According to DFT-HSE06, SrPtSi3 (I4mm) (at 5 GPa) (remark: without LO-TO splitting) has a highest-frequency Γ mode without LO–TO splitting of 402 1/cm.
At the DFT-PBEsol level, BaAuZn2Sn (I4mm) (remark: without LO-TO splitting) shows a highest-frequency Γ mode without LO–TO splitting of 163 1/cm.
At the rVV10 level, GaAl3N3As (P3m1) (in the GaAl3N3Sb lattice) (remark: without LO-TO splitting) shows a highest-frequency Γ mode without LO–TO splitting of 742 1/cm.
According to PET-OMat-S+D3(BJ) (machine-learned potential), CsNaLa2O4 (P-6m2) (remark: without LO-TO splitting) has a highest-frequency Γ mode without LO–TO splitting of 437 1/cm.
At the PET-OMAD-S (machine-learned potential) level, MgTi3N (Pm-3m) (remark: without LO-TO splitting) shows a highest-frequency Γ mode without LO–TO splitting of 623 1/cm.
According to AM05, HgSnF6 (R-3) (remark: without LO-TO splitting) has a highest-frequency Γ mode without LO–TO splitting of 552 1/cm.
According to DFT-r2SCAN, Ti5MoCo4 (P4/mmm) (biaxially strained by -1.5% in the (110) plane) (remark: without LO-TO splitting) has a highest-frequency Γ mode without LO–TO splitting of 350 1/cm.
At the DFT-r2SCAN level, BaPt4Cd (F-43m) (remark: without LO-TO splitting) shows a highest-frequency Γ mode without LO–TO splitting of 196 1/cm.
According to DFT-HSE06, Ba4CaTe5 (I4/mmm) (biaxially strained by +1.6% in the (110) plane) (remark: without LO-TO splitting) has a highest-frequency Γ mode without LO–TO splitting of 155 1/cm.
At the DFT-HSE06 level, Mg3BN3 (magnesium boronitride) (P4/mmm) (biaxially strained by -1.5% in the (001) plane) (remark: without LO-TO splitting) shows a highest-frequency Γ mode without LO–TO splitting of 1806 1/cm.
At the DFT-HSE06 level, chalcopyrite copper aluminium ditelluride (biaxially strained by +3% in the (100) plane) (remark: without LO-TO splitting) shows a highest-frequency Γ mode without LO–TO splitting of 318 1/cm.
According to DFT-r2SCAN, HfTiAu2 (P4mm) (remark: without LO-TO splitting) has a highest-frequency Γ mode without LO–TO splitting of 253 1/cm.
According to DFT-HSE06, Sb3GaN2As2 (Amm2) (remark: without LO-TO splitting) has a highest-frequency Γ mode without LO–TO splitting of 502 1/cm.
At the DFT-r2SCAN level, Sr2MgAlIn2 (Cm) (remark: without LO-TO splitting) shows a highest-frequency Γ mode without LO–TO splitting of 238 1/cm.
According to DFT-PBEsol, HfNi6Al (P-6m2) (remark: without LO-TO splitting) has a highest-frequency Γ mode without LO–TO splitting of 309 1/cm.
According to DFT-PBEsol, YZn2Ge (P4/mmm) (biaxially strained by +0.8% in the (001) plane) (remark: without LO-TO splitting) has a highest-frequency Γ mode without LO–TO splitting of 219 1/cm.